| Crystal | Space group | Theory | Result |
|---|---|---|---|
| CsLi2LaI6 | R-3 | r²SCAN+rVV10 | average Bader charge of Cs 0.85 e; average Bader charge of Li 0.91 e; average Bader charge of La 1.90 e; average Bader charge of I -0.76 e |
| LiNi6O6F | I4/mmm, No. 139 | r²SCAN+U | average Bader charge of Li 0.91 e; average Bader charge of Ni 1.30 e; average Bader charge of O -1.31 e; average Bader charge of F -0.86 e |
| Cs3AcF7 | Cm, No. 8 | r²SCAN | average Bader charge of Cs 0.92 e; average Bader charge of Ac 2.45 e; average Bader charge of F -0.75 e |
| Heusler Ni2TiIn | - | r²SCAN | average Bader charge of Ni -0.74 e; average Bader charge of Ti 1.39 e; average Bader charge of In 0.09 e |